Within GGA-PBE, Ag2AuSn (No. 6) is found to have a mean distance from the Au site to its 12 nearest neighbours of 3.020 Å.